First-principles data

| Crystal | Space group | Functional | Result |
|---|---|---|---|
| BeGeP2 | Pmc21 | r2SCAN | magnetic moment per atom 0.0 μB/atom |
| Cs5NiO2(O2)2 | P-1 | r2SCAN+U | bulk modulus K 25 GPa |
| rhombohedral In<sub>2</sub>Ga<sub>3</sub>O<sub>6</sub>N | No. 160 | r2SCAN | magnetic moment per atom 0.0 μB/atom |
| LiBC | R3m | vdW-DF3-opt2 | average volume per atom 8 Å³ per atom |